Computed values

Formula	Space group	Case	Functional	Remark	Result
Ca3Sb2S4Te2	#166	biaxially strained by -1.5% in the (0001) plane	rVV10	without LO-TO splitting	highest optical phonon frequency at Γ 310 1/cm
LaPdIn2Si	#44	-	r²SCAN	-	lattice parameter a 4.296 angstrom; lattice parameter b 4.450 angstrom; c 11.62 angstrom; calculated density 7.522 g/cm^3; average nearest-neighbour interatomic distance 2.739 angstrom
SnSeTe	#164	biaxially strained by +1.5% in the (0001) plane	rVV10	-	lattice parameter a 4.310 angstrom; c 11.00 angstrom; calculated density 6.103 g/cm^3; average nearest-neighbour interatomic distance 3.003 angstrom; shortest Se–neighbor distance in the first coordination shell 2.943 angstrom; distance from Se to its farthest first-shell neighbor 3.284 angstrom
LuZrRu2	#225	-	PBEsol	-	N(E) within ~0.4 eV of EF 0.514 states/eV per atom; arithmetic mean of the Voigt and Reuss shear moduli 77.41 GPa; VRH-averaged elastic modulus E 202.1 GPa; highest phonon frequency at q = 0 for the cell used in the calculation 181.1 1/cm; E_mix (ref. LuRu and ZrRu, both Pm-3m) -36.61 meV/atom; isotropic Poisson ratio (VRH) 0.305